DFT (PBEsol) predicts that the (0 1 0) facet of SrBiO2Cl (P21/m, monoclinic) (4.2 Å film) has a surface energy of 0.45 J/m². mBEEF predicts that a neutral Pd interstitial in La2PdSb2 (P63mc) (40-atom cell, from the pure elements) (remark: doubtful: it includes the strain energy of another functional's geometry) has a formation energy of -0.78 eV. MS-B86bl predicts that Va_Zr^0 (site 3 of 6) in Zr2CN (P3m1, trigonal) (36-atom cell) has a density of states within about 0.4 eV of the Fermi level of 0.218 states/eV per atom. MACE-MPA-0+D3(BJ) (machine-learned potential) predicts that a neutral Zn-on-Sn antisite (site 2 of 2) in Cd3ZnSn2O8 (Pm) (28-atom cell, from the pure elements) has a formation energy of 4.03 eV. DFT-LDA predicts that a (100)-oriented film of CaCuAl (about 14 Å thick (on the ordered crystal's own axes)) has a work function of 3.59 eV. DFT (PBEsol) gives the (11-20) facet of HfNbCSn (P-3m1, trigonal) (4.9 Å film) a computed band gap of 0.00 eV. DFT (PBEsol) gives Pd_Ti in B11 TiAu (P4/nmm, tetragonal) (1 in 16) a density of states within about 0.4 eV of the Fermi level of 0.711 states/eV per atom. optB88-vdW gives Sc_V in rutile VO2 (P42/mnm, tetragonal) (1 in 8) a density of states within about 0.4 eV of the Fermi level of 0.466 states/eV per atom, a spin polarisation near the Fermi level of 80.85 %, a net spin moment of the cell of 5.998 μB and a largest spin moment on one atom of 1.143 μB. vdW-DF2 predicts that B_i^0 in Mg4Au3Bi (R-3m, rhombohedral) (32-atom cell) has a density of states within about 0.4 eV of the Fermi level of 0.289 states/eV per atom. DFT (PBEsol) gives LuTi2Ir2 (Fmmm, orthorhombic) a bulk modulus of 161 GPa. DFT (PBEsol) predicts that LaMn2GeSi (I4mm, tetragonal) has a density of states within about 0.2 eV of the Fermi level of 0.639 states/eV per atom, a spin polarisation near the Fermi level of -10.45 %, a shear modulus (Hill average) of 64.84 GPa, a Young's modulus (Hill average) of 163.8 GPa, an elastic constant C11 of 177.4 GPa and an elastic constant C12 of 103.8 GPa. HSE12s gives TiMnS4 (P2/m, monoclinic) a magnetic moment of 0.50 μB per atom.